{"compound": "intermetallic V6AlSn", "space_group": "Pm-3", "method": "r²SCAN", "average DOS within approximately ±0.4 eV of the Fermi level [states/eV per atom]": 1.099, "spin polarization around the Fermi energy [%]": -24.02, "largest atomic spin magnetic moment [Bohr magnetons]": 0.341, "E_mix (ref. V3Sn and V3Al, both Pm-3n) [meV per atom]": 4.714}
{"compound": "intermetallic MgTi", "space_group": "P4/nmm", "system": "Sn replacing Mg (Sn_Mg), site fraction 1/18", "method": "HSE12s", "average DOS within approximately ±0.4 eV of the Fermi level [states/eV per atom]": 0.519}
{"compound": "intermetallic Y3Tl", "space_group": "R-3m", "system": "+0.75% biaxial strain in the (111) plane", "method": "SOGGA", "average DOS within approximately ±0.4 eV of the Fermi level [states/eV per atom]": 1.221}
{"compound": "intermetallic Li3MgAl4", "space_group": "P-4m2", "system": "neutral Mg monovacancy (V_Mg), 32-atom supercell", "method": "PBEsol", "remark": "doubtful: it relaxed to a cell whose proportions differ from the given one's by over 8%", "average DOS within approximately ±0.4 eV of the Fermi level [states/eV per atom]": 0.326}
{"compound": "intermetallic HfZrGa2", "space_group": "C2", "system": "neutral Ga monovacancy (V_Ga) (next to 2 Ga, 5 Hf and 2 Zr), 32-atom supercell", "method": "LDA", "average DOS within approximately ±0.4 eV of the Fermi level [states/eV per atom]": 0.687}
{"compound": "Pt3Si", "space_group": "C2/m", "method": "r²SCAN", "average DOS within approximately ±0.4 eV of the Fermi level [states/eV per atom]": 0.301}
{"compound": "tantalum niobium antimonide Ta2NbSb", "space_group": "P42/mmc", "system": "neutral Sb monovacancy (V_Sb), 32-atom supercell", "method": "rev-vdW-DF2", "average DOS within approximately ±0.4 eV of the Fermi level [states/eV per atom]": 0.870}
{"compound": "RuIrO4", "space_group": "Cmmm", "system": "Cl substituting for O (next to 2 Ir and 1 Ru), 1 in 16", "method": "vdW-DF-cx", "average DOS within approximately ±0.4 eV of the Fermi level [states/eV per atom]": 0.526}
{"compound": "zirconium tantalum carbide ZrTa4C5", "space_group": "I4/mmm", "method": "HSE06", "average DOS within approximately ±0.4 eV of the Fermi level [states/eV per atom]": 0.245}
{"compound": "magnesium scandium cobalt boride MgScCo4B4", "space_group": "P4/mmm", "system": "Ag replacing Mg (Ag_Mg), site fraction 1/4", "method": "PBEsol", "average DOS within approximately ±0.4 eV of the Fermi level [states/eV per atom]": 0.392}
{"compound": "intermetallic NbMo3", "space_group": "Fm-3m", "system": "Mn replacing Mo (Mn_Mo) (next to 8 Mo), doped with 8.33% manganese", "method": "r²SCAN", "remark": "doubtful", "average DOS within approximately ±0.4 eV of the Fermi level [states/eV per atom]": 0.496}
{"compound": "intermetallic MgCu2Zn4", "space_group": "I4/mmm", "system": "Mn replacing Mg (Mn_Mg), site fraction 1/4", "method": "LDA", "average DOS within approximately ±0.4 eV of the Fermi level [states/eV per atom]": 0.305, "spin polarization around the Fermi energy [%]": -8.01, "net spin magnetic moment per cell [Bohr magnetons]": 3.29, "largest atomic spin magnetic moment [Bohr magnetons]": 3.347}
{"compound": "palladium fluoride Pd2F5", "space_group": "P-1", "system": "neutral F monovacancy (V_F) (site 5 of 5), 28-atom supercell", "method": "HISS", "remark": "doubtful: the result may owe much to the strain of another method's geometry", "average DOS within approximately ±0.4 eV of the Fermi level [states/eV per atom]": 0.213}
{"compound": "Pt3ZrTeSe7", "space_group": "P3m1", "system": "S replacing Se (S_Se) (site 7 of 7), site fraction 1/21", "method": "r²SCAN+D3(BJ)", "remark": "doubtful: the average over energy may be far from the value at the Fermi level itself, and can even change the other way", "average DOS within approximately ±0.4 eV of the Fermi level [states/eV per atom]": 0.210}
{"compound": "Hf3Zr2CN4", "space_group": "C2/m", "system": "neutral interstitial N (N_i), 30-atom supercell", "method": "HSE06", "average DOS within approximately ±0.4 eV of the Fermi level [states/eV per atom]": 0.247}
{"compound": "Ca3Pd9B2Ge", "space_group": "P-3", "system": "Cd replacing Ca (Cd_Ca) (12-fold site), site fraction 1/9", "method": "PBEsol", "average DOS within approximately ±0.4 eV of the Fermi level [states/eV per atom]": 0.335}
{"compound": "NiAs-type AuSn", "system": "Be replacing Au (Be_Au), site fraction 1/16", "method": "r²SCAN", "average DOS within approximately ±0.4 eV of the Fermi level [states/eV per atom]": 0.330}
{"compound": "intermetallic IrRh", "space_group": "R-3m", "system": "neutral Ir monovacancy (V_Ir), 32-atom supercell", "method": "HSE06", "average DOS within approximately ±0.4 eV of the Fermi level [states/eV per atom]": 0.801}
{"compound": "intermetallic Ca3Rh8In", "space_group": "R3m", "system": "Pd replacing Rh (Pd_Rh) (site 2 of 4), site fraction 1/32", "method": "HSEsol", "average DOS within approximately ±0.4 eV of the Fermi level [states/eV per atom]": 0.571}
{"compound": "intermetallic TiVRuSn", "space_group": "F-43m", "method": "r²SCAN", "average DOS within approximately ±0.4 eV of the Fermi level [states/eV per atom]": 0.199, "spin polarization around the Fermi energy [%]": -74.27, "largest atomic spin magnetic moment [Bohr magnetons]": 2.398}
{"compound": "intermetallic Mn6FeCo", "space_group": "P4/mmm", "method": "vdW-DF-cx", "average DOS within approximately ±0.4 eV of the Fermi level [states/eV per atom]": 1.510, "largest atomic spin magnetic moment [Bohr magnetons]": 0.086}
{"compound": "intermetallic Co3Cu", "space_group": "P-6m2", "system": "Pd replacing Cu (Pd_Cu), doped with 12.5% palladium", "method": "r²SCAN+rVV10", "average DOS within approximately ±0.4 eV of the Fermi level [states/eV per atom]": 0.716, "spin polarization around the Fermi energy [%]": -63.85, "net spin magnetic moment per cell [Bohr magnetons]": 42.65, "largest atomic spin magnetic moment [Bohr magnetons]": 1.919}
{"compound": "Ba3BiO", "space_group": "R-3m", "system": "Si substituting for Bi, 1 in 7", "method": "r²SCAN", "average DOS within approximately ±0.4 eV of the Fermi level [states/eV per atom]": 0.479}
{"compound": "intermetallic FeCu2Al4", "space_group": "I4/mmm", "system": "Co replacing Cu (Co_Cu), doped with 10% cobalt", "method": "r²SCAN", "average DOS within approximately ±0.4 eV of the Fermi level [states/eV per atom]": 0.485}
{"compound": "PuO2", "space_group": "Fm-3m", "system": "F substituting for O, 1 in 16", "method": "r²SCAN", "remark": "doubtful", "average DOS within approximately ±0.4 eV of the Fermi level [states/eV per atom]": 0.821, "spin polarization around the Fermi energy [%]": 100}
{"compound": "niobium rhodium arsenide NbRhAs", "space_group": "Pnma", "method": "r²SCAN", "average DOS within approximately ±0.4 eV of the Fermi level [states/eV per atom]": 0.625, "VRH shear modulus G [GPa]": 71.28, "polycrystalline Young's modulus (Hill) [GPa]": 192.7, "ν (Hill average)": 0.352, "longitudinal sound velocity v_l (polycrystalline) [km/s]": 5.659, "transverse elastic wave velocity in the polycrystal [km/s]": 2.707}
{"compound": "tantalum iridium silicide TaIrSi", "space_group": "Pnma", "system": "Hf replacing Ta (Hf_Ta), doped with 12.5% hafnium", "method": "SCAN+rVV10", "average DOS within approximately ±0.4 eV of the Fermi level [states/eV per atom]": 0.319}
{"compound": "Ag5Pb2O6", "space_group": "P-31m", "system": "Sb substituting for Pb, 1 in 4", "method": "revTPSS", "average DOS within approximately ±0.4 eV of the Fermi level [states/eV per atom]": 0.080}
{"compound": "tantalum niobium molybdenum sulfide Ta2NbMoS8", "space_group": "Pmm2", "system": "Br replacing S (Br_S) (next to 2 Mo and 1 Ta), site fraction 1/16", "method": "LDA", "average DOS within approximately ±0.4 eV of the Fermi level [states/eV per atom]": 0.466}
{"compound": "W3Cr2N5", "space_group": "P-6m2", "system": "neutral W vacancy (site 1 of 2), 40-atom cell", "method": "optB86b-vdW", "average DOS within approximately ±0.4 eV of the Fermi level [states/eV per atom]": 0.632}
{"compound": "Mg2ScPd", "space_group": "Cmcm", "system": "Ti substituting for Sc, 1 in 6", "method": "AM05", "average DOS within approximately ±0.4 eV of the Fermi level [states/eV per atom]": 0.709}
{"compound": "Au8Cu", "space_group": "I4/mmm", "system": "neutral Cu-on-Au antisite (next to 10 Au and 2 Cu), 27-atom cell", "method": "r²SCAN+D3(BJ)", "average DOS within approximately ±0.4 eV of the Fermi level [states/eV per atom]": 0.265}